Crystal	Space group	Case	Functional	Remark	Substitution energy E<sub>sub</sub> [eV]
Ti3FeN	Cmcm	S substituting for N, 1 in 6	DFT-r2SCAN	-	1.9
K<sub>2</sub>SiP<sub>2</sub>	Ibam, #72	point defect Al<sub>Si</sub>, 1 out of 6	vdW-DF-cx	doubtful: it includes the strain energy of another functional's geometry	0.1
Ca4MgAu	F-43m	Al substituting for Mg, 1 in 4	DFT-HSE06	-	-0.2
Co3N	P6322	F substituting for N, 1 in 6	MS1	doubtful: it includes the strain energy of another functional's geometry	-1.2